Calculated properties

Task: estimate the HSE06 result for a P vacancy near the interface of Al2O3 on InP(001) with In surface termination (1.9 Å into the InP from interface 2, the lower cation-terminated (001) face of InP against Al2O3, at a site bonded to 4 In) (remark: one site in one model; this method missed its lab check).
Answer: isotropic In-115 hyperfine coupling constant of the atom with the largest spin density, charge state -2 4155.9 MHz